First-principles data

* ScAuGe in P63mc: r2SCAN meta-GGA net magnetization 0.00 μB per atom
* Eu3HgO in Pm-3m: r²SCAN, for its lowest face surface energy γ 0.60 J/m^2, workfunction ϕ 2.65 eV